DFT results

DFT-r2SCAN run on CsK3Cl4 (space group Pm-3m), +1.6% biaxial strain in the (001) plane finished: E_strain = 0.997 meV per atom, average of the two in-plane principal stresses (tension taken as positive) = 0.665 GPa